First-principles data

Q: What does r2SCAN give for the CsCl-type NiAl Σ75 (3 -4 0)/(2 -11 10) asymmetric grain boundary (52.2°) decorated with O interstitials (141 sites prescreened with a machine-learned potential, this one at rank 100 from the most stable, 0.81 solute atoms per square nanometre) (remark: not checked against measurements; counted from an added atom in the bulk, though it's lower there on a host's site; may depend on the cell's size)?
A: The segregation energy from an interstitial site in bulk NiAl (negative if bound) is -0.34 eV.